Computed values

TaBiO4 (C2/c) by r2SCAN meta-GGA => magnetic moment per atom 0.0 μB per atom
MgS2O7 (P212121) by r2SCAN meta-GGA => magnetic moment per atom 0.0 μB per atom
CoSrKH6 (F-43m) by GGA-PBE => magnetic moment per atom 0.0 μB per atom
Be2SiS4 (I-42m) by r2SCAN meta-GGA => magnetic moment per atom 0.0 μB per atom
ScMgCuS3 (R3m) by r2SCAN+rVV10 => magnetic moment per atom 0.0 μB per atom
CoTaAs (Pnma) by r2SCAN meta-GGA => magnetic moment per atom 0.3 μB per atom
Mn2FeCl6 (Pbcn) by r2SCAN+U => magnetic moment per atom 0.0 μB per atom
Au2CuCs3Sb2 (C2/m) by r2SCAN+rVV10 => magnetic moment per atom 0.0 μB per atom
Cu3Li2NaO6 (C2/m) by r2SCAN meta-GGA => magnetic moment per atom 0.0 μB per atom
Fe2MgCe2 (P4/mbm) by r2SCAN meta-GGA => magnetic moment per atom 0.4 μB per atom
ScAcSb (I4/mmm) by r2SCAN+rVV10 => magnetic moment per atom 0.2 μB per atom
MgLi2Sb (Fm-3m) by GGA-PBE => magnetic moment per atom 0.0 μB per atom
CsRb4Cl5 (Pmmn) by r2SCAN+rVV10 => magnetic moment per atom 0.0 μB per atom
Nb7C8 (Fm-3m) by r2SCAN meta-GGA => magnetic moment per atom 0.0 μB per atom
AgLiO2 (P42/mmc) by r2SCAN meta-GGA => magnetic moment per atom 0.0 μB per atom
Ti3GdCaN5 (R3m) by r2SCAN meta-GGA (remark: the magnetic order is undecided) => magnetic moment per atom 0.7 μB per atom